Computed values

Within r2SCAN, Ti4PtCu intermetallic (P4/mmm, no. 123) is found to have a volume of 15.6 Å^3/atom.